Simulation summary

At the rMS-RPBEl level, PdPt3Ba2Ge4 (P-4m2, No. 115) shows an electronic DOS in a window of about ±0.4 eV centered on the Fermi energy of 0.531 states/eV per atom.

According to r²SCAN+D3(BJ), substitutional Ga on the In site (site 1 of 2) in In3Te4 (R-3m, No. 166) (sublattice concentration 1/12) has an electronic DOS in a window of about ±0.4 eV centered on the Fermi energy of 0.213 states/eV per atom.

At the hybrid DFT (HSE06) level, a neutral La vacancy (next to 3 S and 3 Te) in La8AsTe4S3 (R-3m, No. 166) (32-atom supercell) shows an electronic DOS in a window of about ±0.4 eV centered on the Fermi energy of 0.353 states/eV per atom.

According to hybrid DFT (HSE06), substitutional Zr on the Al site in Al2Pd (Fm-3m, No. 225) (sublattice concentration 1/16) has an electronic DOS in a window of about ±0.4 eV centered on the Fermi energy of 0.369 states/eV per atom.

At the hybrid DFT (HSE06) level, AlAuTa2(100) (I4/mmm, No. 139) (film thickness 7.8 Å) shows an electron work function of 4.12 eV.

According to optPBE-vdW, the (001) surface of HfTi2V2N5 (I4/mmm) (10.6 Å film) (remark: doubtful: it includes the strain energy of another functional's geometry) has an E_surf of 1.30 J m⁻².

According to DFT (r2SCAN), a neutral Si vacancy in Y6Si2SbTe3 (P-1) (36-atom cell) has an electronic DOS in a window of about ±0.4 eV centered on the Fermi energy of 0.314 states/eV per atom.

At the DFT (r2SCAN) level, Sn3Si2 (Imm2) shows a formation enthalpy of 0.13 eV per atom.